Computed values

YGaCl₆ [No. 148], in the BiGaCl₆ lattice | r²SCAN | electron effective mass m* 0.91 m_0
Ga₂AlB₂As₅ [No. 160], ordered R3m structure with 10% unlike-atom pairs | HSE06 | volume per atom 19.0 Å³/atom
Al₇P₂BiSb₄ [No. 160] | r²SCAN | ΔHf -0.28 eV/atom
LiSr₂AgP₂ [No. 187] | SevenNet-0 (machine-learned potential) | Voigt–Reuss–Hill shear modulus 21.68 GPa | E_Hill 56.88 GPa | elastic stiffness coefficient c11 97.53 GPa | elastic stiffness coefficient c12 47.62 GPa | elastic stiffness coefficient c13 30.23 GPa | elastic stiffness coefficient c33 61.15 GPa
Hf4Ta4MnFe7 [P-43m] | SevenNet-l3i5 (machine-learned potential) | Voigt–Reuss–Hill shear modulus 30.00 GPa | E_Hill 85.61 GPa | elastic stiffness coefficient c11 265.7 GPa | elastic stiffness coefficient c12 160.0 GPa | elastic stiffness coefficient c44 20.14 GPa | ν_VRH 0.427
Sr₂FeCrSe₆ [No. 225] | PBEsol | ΔHf -0.77 eV/atom
NaBrF₂ [No. 166], (0001) in-plane biaxial strain of -2.4% | PET-OMat-S (machine-learned potential) | volume per atom 18.5 Å³/atom
In2AlB2N5 [R3m] | r²SCAN | electron effective mass m* 0.25 m_0
MnCo2Al3 [P4/mmm] | PBEsol | D(E) averaged from about 0.2 eV below to about 0.2 eV above EF 0.492 states/eV per atom | spin polarisation near the Fermi level -19.16 % | Voigt–Reuss–Hill shear modulus 108.4 GPa | E_Hill 269.6 GPa | elastic stiffness coefficient c11 301.6 GPa | elastic stiffness coefficient c12 115.4 GPa
Ba₂SnTe₃ [No. 15], under biaxial strain of +1.5% in the (001) plane, other dimensions fixed | PBEsol (remark: doubtful) | electron effective mass m* 0.55 m_0
Au₅Ge [No. 12] | BEEF-vdW | D(E) averaged from about 0.2 eV below to about 0.2 eV above EF 0.265 states/eV per atom
Ti₅Al₁₁ [No. 99], uniaxial [110] strain of +3.6%, laterally clamped | r²SCAN | nearest-neighbor distance averaged over all atoms 2.761 Å | shortest center-to-vertex distance in the Ti coordination polyhedron 2.754 Å | d_max from Ti to its first coordination shell 2.955 Å
triuranium octaoxide [No. 65], starting from the C222 structure | optB86b-vdW+U | net spin moment 0.18 μB/atom
Sc₂IrZn [No. 225] | PBEsol (remark: without LO-TO splitting) | top zone-centre optical mode 258 cm⁻¹
Pb₄Mg₂Se₅Te [No. 164] | PBEsol (remark: doubtful: the gap is so narrow that the bands may be inverted) | electron effective mass m* 0.21 m_0
Ca7In3O2 [Cmmm], at 1 GPa | r²SCAN | d_max from O to its first coordination shell 2.454 Å | volumetric strain -1.886 %
Ac₂SeH₄ [No. 166], in the Ac₂SH₄ lattice | HSE06 | calculated smallest direct gap 3.560 eV | Voigt–Reuss–Hill shear modulus 43.00 GPa | E_Hill 108.7 GPa | elastic stiffness coefficient c11 153.1 GPa | elastic stiffness coefficient c12 48.45 GPa | elastic stiffness coefficient c13 38.10 GPa
N [R-3c], at 1 GPa | HSE06+D3 | nearest-neighbor distance averaged over all atoms 1.102 Å | shortest center-to-vertex distance in the N coordination polyhedron 1.101 Å | d_max from N to its first coordination shell 1.102 Å
Mn₂CoGe [No. 123] | BEEF-vdW | D(E) averaged from about 0.2 eV below to about 0.2 eV above EF 0.929 states/eV per atom | mean carrier speed at the Fermi energy 1.915 10⁵ m/s | spin polarisation near the Fermi level -8.41 % | maximum spin magnetic moment on a single atom 2.425 μ_B | MAE (positive for easy axis) 0.134 meV/atom | magnetocrystalline anisotropy energy density (positive for an easy axis) 1.750 MJ/m³
La₂Co₂Sn [No. 166] | r2SCAN+rVV10 | ΔHf -0.05 eV/atom
Ti₂Ag₃ [No. 63] | LDA | D(E) averaged from about 0.2 eV below to about 0.2 eV above EF 0.867 states/eV per atom | spin polarisation near the Fermi level 5.48 % | maximum spin magnetic moment on a single atom 0.839 μ_B
ZnHfO₃ [No. 140] | LDA | calculated smallest direct gap 0.604 eV
ordered BaTe₀.₅Se₀.₅ [No. 123] | r2SCAN+rVV10 | calculated bandgap 1.24 eV
Ca₂ScAg₄Ge₃ [No. 115] | HSE06 (remark: without LO-TO splitting) | top zone-centre optical mode 215 cm⁻¹
N2Te3O [Cc] | r2SCAN+D3(BJ) | calculated bandgap 0.00 eV
Ir3Si [I4/mcm], +3% biaxial strain in the (001) plane | r2SCAN+rVV10 | D(E) averaged from about 0.2 eV below to about 0.2 eV above EF 0.707 states/eV per atom
ScBiS₃ [No. 161], under biaxial strain of +2% in the (0001) plane, other dimensions fixed | r2SCAN+rVV10 | harmonic mean of the directional hole effective masses 1.017 m_0
TaW₃SSe₇ [No. 156] | r2SCAN+D3(BJ) | D(E) averaged from about 0.4 eV below to about 0.4 eV above EF 0.197 states/eV per atom
D019 Ti3In [P63/mmc], -0.5% biaxial strain in the (0001) plane | PET-OMat-S (machine-learned potential) | strain energy per atom 0.482 meV/atom | avg. in-plane stress (+ = tension) -0.766 GPa
BaSrYFeO₆ [No. 216] | PBEsol | density ρ 5.890 g/cm^3 | nearest-neighbor distance averaged over all atoms 2.086 Å | lattice parameter along the a axis 8.068 Å | average of the 6 shortest interatomic distances from the Y site 2.183 Å
Zr₂IrCo₃ [No. 166] | LAK | D(E) averaged from about 0.2 eV below to about 0.2 eV above EF 1.131 states/eV per atom
Cr3Ru [Pm-3n], on the lattice of Cr3Co | PBEsol+SOC | net spin moment 0.00 μB/atom